compound & symmetry & system & functional & remark & highest phonon wavenumber at q = 0 (without LO–TO splitting) [cm^-1] \\
\hline
GaNbO4 & Cmmm & +1.5% biaxial strain in the (001) plane, other dimensions held & DFT-PBE & without LO-TO splitting & 737 \\